Calculated properties

We ran r2SCAN meta-GGA on Ni5SbP in P4/mmm and found that its field gradient Vzz (Sb) is 0.71 ×10²¹ V/m², its field gradient's asymmetry (Sb) is 0.00, its quadrupole coupling size (Sb) is 9.34 MHz, its highest NQR line (Sb) is 2.80 MHz, its field gradient Vzz (P) is 2.08 ×10²¹ V/m² and its field gradient's asymmetry (P) is 0.00.

When Zr₂CoPt₉ in #123 is calculated with r2SCAN meta-GGA (remark: metallic, and in good metals electrons carry most of the heat), the bulk over shear modulus is 2.49, the longitudinal sound speed is 4.57 km/s, the transverse sound speed is 2.34 km/s, the mean sound speed is 2.62 km/s, the Debye temperature is 311 K and the minimum lattice thermal conductivity is 0.82 W/(m K).

When Y₂PtAl₃ in #166 is calculated with r2SCAN meta-GGA, the permittivity at 633 nm (ε1) is -7.4 and the permittivity at 633 nm (ε2) is 17.

When Mg₃Co₂P₂ in #63 is calculated with r2SCAN meta-GGA, the absorption of a small sphere in water (400 to 700 nm) is 20 μm²/μm³ and the absorption of a small sphere in water (700 to 1350 nm) is 5.2 μm²/μm³.

We ran r2SCAN meta-GGA on Ti₉In₃O₂ in #5 and found that its states at the Fermi level per eV per atom of its element (Ti 3d) is 0.71, its states at the Fermi level per eV per atom of its element (In 5s) is 0.005, its states at the Fermi level per eV per atom of its element (In 5p) is 0.090 and its states at the Fermi level per eV per atom of its element (O 2p) is 0.047.

When KGdThTe6 in Amm2 is calculated with r2SCAN+rVV10, the energy above hull is 37 meV/atom, the cohesive energy is 4.17 eV/atom, the density is 6.15 g/cm³ and the formation energy with spin-orbit coupling is -1.208 eV/atom.

When Tl in #229 is calculated with r2SCAN meta-GGA, the bulk modulus is 32 GPa. Measurements on Tl (P63/mmc) find a bulk modulus of 35.9 GPa (300 K).

We ran r2SCAN meta-GGA on K2CdSn in Cmcm and found that its volume is 38 Å³/atom.